Simulation summary

1. fcc Cu(100) with 3.9 O atoms per nm², deposited at random and annealed, mean of 2 samples, 102 Å² surface cell: PBEsol + Boltzmann transport (remark: the same calculation in r2SCAN missed its lab check; the samples are probably one ordered structure) diffuse scattering fraction 1 - p (0 for specular scattering) 0.674, (ρ<sub>film</sub> − ρ<sub>0</sub>)·t/2 for a thick film with two identical surfaces 7.73 μΩ cm nm
2. wurtzite gallium nitride (space group P6<sub>3</sub>mc), Zn replacing Ga, charge 0, spin 1/2, about Cs symmetry, nucleus: Ga with 4 N at 1.93 to 1.96 Å, 4.62 Å from the atom with the most spin, mean of 2 alike: DD-PBE0 on HSE06 geometries (remark: the isotropic part lacks core polarization) gallium-69 contact hyperfine constant -19.6 MHz, Ga-69 dipolar hyperfine constant A<sub>dip</sub> (A∥ = A<sub>iso</sub> + 2A_dip) 1.18 MHz
3. Ni_5/W<sub>2</sub>N(001), tetragonal β-Mo<sub>2</sub>N prototype, unterminated, unreacted adsorbed state: DFT (PBEsol) (remark: the same calculation in r2SCAN+rVV10 missed its lab check; rests on an intact structure that is metastable against reacting with the surface; the surface is metastable, as it has a lower form) energy of the heaped or upright form less the flat-lying form 1.37 eV
4. (2×1)-reconstructed Si(100) surface with each dimer atom capped by one H, O atom (in CH3O2; bonded to C, and to Si of the surface) of reacted HCOOH (turned into CH3O2 (with H from the slab, on Si)), coverage = 0.85/nm2: r2SCAN ΔSCF on r2SCAN+rVV10 geometries (remark: not checked against measurements; other products may be lower) ΔBE(O 1s) vs. O bonded to C in HCOOH(g) -2.39 eV, ΔBE_initial(O 1s) vs. O bonded to C in HCOOH(g) 0.30 eV, final-state term of ΔBE(O 1s) vs. gas-phase HCOOH (reference O bonded to C) -2.69 eV
5. wurtzite zinc oxide, S replacing O, charge state 0, defect concentration 1×10²⁰ cm⁻³, orientational average: r2SCAN + T-matrix and Boltzmann transport (remark: this method missed its lab check) reduction in lattice thermal conductivity at room temperature 18 %, thermal resistivity increment ΔW (300 K) 4.6 m K/kW
6. the gas-phase dissociative ionization e⁻ + SiBr2I2 → SiBrI2 + Br⁺ + 2 e⁻: B2GP-PLYP-D3(BJ)//ωB97X-D3(BJ) (remark: not checked against measurements) thermochemical threshold at 0 K 15.26 eV
7. the reaction PF* → F* + P* on Si-terminated hexagonal MoSi2(10-11): RPBE//rev-vdW-DF2 reaction barrier measured from the adsorbed reactant 0.51 eV
8. a-InGaZnO<sub>4</sub> at a low density of 5.24 g/cm³, O atom (bonded to 2 Ga and 1 Zn at 1.83 to 1.95 Å), sample 3, generated by quenching, no defect introduced: HSE06 on r2SCAN geometries (remark: such values missed their lab check; a learned potential made the glass) oxygen-17 quadrupolar coupling C_Q 4.08 MHz
9. MoO<sub>2</sub>(CH<sub>3</sub>)Cl on Mo(110): optB88-vdW//rev-vdW-DF2 (remark: the same calculation in rev-vdW-DF2 missed its lab check) ΔE<sub>f</sub> (vs. Mo(s), CH<sub>4</sub>(g), HCl(g), H<sub>2</sub>O(g), H<sub>2</sub>(g)) -3.78 eV
10. beta-silicon nitride (space group P6<sub>3</sub>/m), defect pair of Al replacing Si and the O interstitial, charge 0, spin 1/2, about C1 symmetry, nucleus: Si with 4 N at 1.71 to 1.81 Å, 2.67 Å from the atom with the most spin: HSE06 hybrid DFT (remark: the isotropic part lacks core polarization) isotropic part of the ²⁹Si hyperfine tensor -21.1 MHz, ²⁹Si anisotropic HFCC A<sub>aniso</sub> (A∥ = A<sub>iso</sub> + 2A_aniso) -2.73 MHz
11. N vacancy near the Si<sub>3</sub>N<sub>4</sub>/GaN interface, polar faces of GaN, 1.4 Å into GaN from interface 1, Ga-face GaN (0001) / Si<sub>3</sub>N<sub>4</sub>, 4-fold Ga coordination: HSE06 hybrid DFT (remark: one site in one model; shallow levels aren't counted) energetically favoured charge state with E<sub>F</sub> at the top of the GaN valence band 3 e, q(E<sub>F</sub> = E<sub>CBM</sub>), GaN -1 e
12. polar Pca2₁ phase of HfO<sub>2</sub> with 12.5 cat.% Y and 12.5 cat.% Ta, zero stress, single Hf<sub>24</sub>Y<sub>4</sub>Ta<sub>4</sub>O<sub>64</sub> SQS cell, homogeneous polarization switching with polar and spacer layers interchanged: r2SCAN+rVV10 mean anion displacement relative to the cations 0.566 angstrom, path-averaged dynamical charge of the anion -1.95 e
13. reaction cyclo[CH2CH2CH2CH2CH2CH2]* → cyclo[CH2CH2CH2CH2CH2CH]* + H* on Mo/N-terminated β-Mo2N(001): r2SCAN+rVV10//rev-vdW-DF2 (remark: not checked against measurements) ΔE<sub>r</sub> (each adsorbed species calculated separately) -0.17 eV
14. sapphire (alumina), defect pair of Cl replacing O and the H interstitial, spin-1/2 center with charge +1 and roughly C1 symmetry: r2SCAN on HSE06 geometries (remark: this charge is never the stable one) net unpaired spin on all aluminum atoms combined 0.02 electrons, net unpaired spin on all chlorine atoms combined 0.00 electrons, net unpaired spin on all hydrogen atoms combined 0.64 electrons, net unpaired spin on all oxygen atoms combined 0.34 electrons
15. ion-pair production in the gas phase (e + GeF<sub>2</sub>(OH) → GeF(OH)⁺ + F⁻ + e): B2GP-PLYP-D3(BJ)//ωB97X-D3(BJ) (remark: not checked against measurements) thermochemical threshold at 0 K 10.15 eV
16. bare Ir(111), O atom (in C6H5CoO; bonded to C) of the adsorbed product of the step CoCp(CO)2 → Co(C5H5)(CO)* + CO*, coverage 0.98 per nm²: PBEsol ΔSCF on r2SCAN+rVV10 geometries (remark: its lab check passed, but had no case like this; the product may have lower forms) binding energy of the O 1s photoemission line (zero at the Fermi level, calibrated using one measured line) 531.01 eV
17. Σ9 (111)/(-1-15)[1-10] asymmetric tilt grain boundary in rock-salt TiC: RPBE (remark: not checked against measurements) W<sub>sep</sub> 3.18 J m⁻²
18. gas-phase reaction of ScCl<sub>3</sub> with HN(CH<sub>3</sub>)<sub>2</sub> to form Sc(N(CH<sub>3</sub>)<sub>2</sub>)Cl<sub>2</sub> by proton transfer and HCl elimination: PW6B95-D3(BJ)//ωB97X-D3(BJ) (remark: the same calculation in ωB97M-V missed its lab check on transition metals' reaction enthalpies) enthalpy of reaction at 298 K 79.4 kJ/mol
19. amorphous indium gallium zinc oxide with an atomic ratio of In:Ga:Zn = 4:1:1, Ga atom (bonded to 4 O; to 5 O without the defect; 2.98 Å from the defect) at interstitial H (charge -1; as a hydroxyl; nearest metals Zn at 2.5 Å, In at 2.8 Å, In at 2.8 Å, Ga at 3.0 Å and Ga at 3.1 Å): LAK on r2SCAN geometries (remark: such values missed their lab check; a learned potential made the glass; it may ionize in a larger cell; metals trap two of the electrons, and in HSE06 such forms are almost never as stable as charge +1) ⁷¹Ga NMR quadrupolar coupling parameter C_Q 22.2 MHz
20. hydroxylated monoclinic HfO2(-111), with 2.3 terminal OH and 2.3 bridging OH per nm², N atom (in C10H24MoN3; bonded to C and Mo, and to Hf of the surface) of the adsorbed product of the step O-H* + Mo(NtBu)2(NMe2)2 → O-Mo(NtBu)2(NMe2)* + HNMe2, coverage 0.76 per nm²: r2SCAN on r2SCAN+rVV10 geometries (remark: the product may have lower forms) Bader charge on N in the ground state -1.22 e, final-state partial charge on N from Bader analysis, including the charge of the core hole -1.15 e, increase in the adsorbate's Bader electron population with the core hole (an overestimate of the charge transfer) 0.31
21. w-AlN:Er with Er at 16.7% of cation sites, zero stress, single Al<sub>40</sub>Er<sub>8</sub>N<sub>48</sub> SQS, homogeneous polarization switching via the nonpolar h-BN-like phase: HSE06 on r2SCAN+rVV10 geometries (remark: not checked against measurements) transition-state energy for polarization switching, relative to the initial polar state 229.3 meV per formula unit
22. Lu<sub>5</sub>Ir<sub>3</sub> (space group P6<sub>3</sub>/mcm), DFT-r2SCAN optimised crystal structure: HSE06 hybrid DFT G/A (ballistic) across (0001) 0.246 ×10¹⁵ S/m², G/A (ballistic) across (10-10) 0.266 ×10¹⁵ S/m², G/A (ballistic) across (11-20) 0.265 ×10¹⁵ S/m², G/A (ballistic) across (10-11) 0.267 ×10¹⁵ S/m²
23. bare W(110), C atom (bonded to H and 2 C, and to W of the surface) of intact adsorbed Ru(EtCp)2, coverage 0.88 per nm²: r2SCAN ΔSCF on r2SCAN+rVV10 geometries (remark: its lab check passed, but had no case like this; partly dissociated, with a bond stretched by over 18%) binding energy of the C 1s photoemission line (zero at the Fermi level, calibrated using one measured line) 283.82 eV
24. clean (110)-oriented RuAl surface, Cl atom (bonded to Mo, and to Ru of the surface; one of 4 alike) of intact adsorbed MoCl5, coverage = 1.00/nm2: r2SCAN on r2SCAN+rVV10 geometries (remark: at best metastable, as a reacted form is lower) Bader charge on Cl in the ground state -0.49 e, final-state partial charge on Cl from Bader analysis, including the charge of the core hole -0.01 e, increase in the adsorbate's Bader electron population with the core hole (an overestimate of the charge transfer) 0.70
25. rutile GeO2 (space group P42/mnm), vacancy of Ge, charge 0, spin 1, about Cs symmetry: r2SCAN on HSE06 geometries (remark: a lower, rearranged state exists; the state is in doubt; the ground state is unsure) net unpaired spin on all germanium atoms combined 0.02 electrons, net unpaired spin on all oxygen atoms combined 1.98 electrons
26. 5-layer stack of BN in Ab Ca Ab Ca Ab stacking, registry given bottom first, anions in caps: DFT-LDA (remark: not checked against measurements) unit-cell parameter frozen at the single-layer value 2.489 angstrom, electrostatic potential difference (vacuum above minus vacuum below) 0.0 mV, vertical 2D polarization (up is positive) 0.000 pC/m
27. gas-phase reaction CH3N(CH3)CH2CH2NCH2 → CH3N(CH3)CH2CH2 + CH2N: CCSD(T)//PBE0-D3(BJ) (remark: not checked against measurements) reaction enthalpy at 298 K 302.3 kJ/mol
28. A-lanthanum oxide, C replacing O, 1a site, nearest neighbours 6 La + 6 O, d<sub>avg</sub> = 2.94 Å: DD-RSH-CAM distance between C and its nearest neighbor O in the +6 charge state 1.26 angstrom, off-centre displacement of the C atom at charge +6 0.76 angstrom, distance between C and its nearest neighbor O in the +4 charge state 1.29 angstrom, off-centre displacement of the C atom at charge +4 0.38 angstrom, distance between C and its nearest neighbor O in the +2 charge state 1.32 angstrom, off-centre displacement of the C atom at charge +2 0.04 angstrom
29. clean (0001) surface of ruthenium, HfCl4 adsorbed on a full inhibitor layer of ethanol (bound by EtOH → C2H5O* + ½ H2; 5.7 per nm²), cell footprint 1.57 nm², gas pressure set to 10 Pa: transition-state theory on r2SCAN+rVV10 (remark: not checked against measurements; it binds more strongly between the inhibitors; with estimated vibrations) log10 θ<sub>eq</sub> of the intact molecule at 250 °C, neglecting reactions -11.3
30. reaction ZrCpCl2* → ZrCpCl* + Cl* on Si-terminated ZrSi2(021) (axes c < a < b): r2SCAN+rVV10//rev-vdW-DF2 (remark: this method puts whole depositions too far uphill) ΔE<sub>r</sub> (each adsorbed species calculated separately) 0.02 eV
31. the reaction Si3H8* → SiH3SiHSiH3* + H* on Si-terminated C54-TiSi2(111) precovered with 10.3 Cl per nm², 1.36 nm² cell: rev-vdW-DF2 (remark: not checked against measurements; the surface itself rearranges; the layer rearranges into a lower form than its reference; an adsorbed state may be short-lived; it may split as it lands; the layer rearranges into a higher form than its reference, and a lower one may exist; the layer has a lower arrangement that the search missed; may include a further rebuilding of the surface) ΔE<sub>r</sub> (each adsorbed species calculated separately) 0.18 eV
32. gas-phase dissociative ionization e⁻ + P(vinyl) → P⁺ + C2H3 + 2 e⁻: B2GP-PLYP-D3(BJ)//ωB97X-D3(BJ) (remark: not checked against measurements) thermochemical threshold at 0 K 13.90 eV